compound, space group, case, functional, calculated E_gap [eV], experimental value
P2Te3, No. 62, -, hybrid DFT (HSE06), 0.67, -
orthorhombic CsPbBr3, Pnma, "(010) surface, 6.8 Å film", DFT-PBEsol, 3.42, -
fcc elemental tin, -, "(110) surface, 3.4 Å film", DFT (LDA), 0.00, "bulk Sn (α): band gap 0.0 eV (0 K, direct)"
ordered Hg0.5Zn0.5Te, No. 156, "(11-20) surface, 6.7 Å film", PBE+D3, 1.61, -